| crystal | system | method | remark | energy of formation from the perovskites, 0.75 CaTiO3 + 0.25 CaHfO3 [meV per formula unit] |
|---|---|---|---|---|
| perovskite CaTiO3:Hf (2 Hf_Ti per 8 f.u.) | one special quasirandom structure, stress-free | r2SCAN+rVV10 | not checked against measurements | 57.2 |